Crystal; Space group; Case; Functional; Result
InCoTiSe3; P21/m; -; DFT (r2SCAN); "density of electronic states g(E) within roughly 0.4 eV on either side of the Fermi level 0.316 states/eV per atom; electron spin polarization in an energy window around E_F -23.86 %; maximum atom-resolved spin moment 1.588 μ_B"
L21 AlCu2Ti; -; Ge-for-Ti substitution (Ge_Ti), 1-in-8 replacement; DFT (r2SCAN); density of electronic states g(E) within roughly 0.4 eV on either side of the Fermi level 0.350 states/eV per atom
MoTiSiC3; P3m1; neutral Ti-site vacancy (V_Ti) (site 2 of 2), supercell of 48 atoms; hybrid DFT (HSE06); density of electronic states g(E) within roughly 0.4 eV on either side of the Fermi level 0.171 states/eV per atom
cubic NbBaO3; -; -; TASK; density of electronic states g(E) within roughly 0.4 eV on either side of the Fermi level 0.249 states/eV per atom
Al4FeMnMo6C4; Cm; -; BEEF-vdW; "density of electronic states g(E) within roughly 0.4 eV on either side of the Fermi level 0.527 states/eV per atom; electron spin polarization in an energy window around E_F -20.64 %; maximum atom-resolved spin moment 2.011 μ_B"
MoCuAl2; P4/mmm; neutral Mo vacancy, 32-atom cell; DFT (PBEsol); "density of electronic states g(E) within roughly 0.4 eV on either side of the Fermi level 0.495 states/eV per atom; electron spin polarization in an energy window around E_F 7.48 %; maximum atom-resolved spin moment 0.305 μ_B"
PtSe; P63/mmc; -; DFT (r2SCAN); density of electronic states g(E) within roughly 0.4 eV on either side of the Fermi level 0.544 states/eV per atom
Sn2TaSSe5; Cm; neutral Li at an interstitial site (Li_i), supercell of 27 atoms; N12; density of electronic states g(E) within roughly 0.4 eV on either side of the Fermi level 0.296 states/eV per atom